Q: What does hybrid DFT (HSE06) give for the Be-Mg pair (Be(Si)–Mg(Si)) in 4H-silicon carbide (in its lowest form at each charge) (remark: the spin is unsure; it may have changed its form; not checked against measurements)?
A: The change in formation energy at +2% biaxial strain in the (001) plane (charge -2, Fermi level at the valence band top) is -463 meV.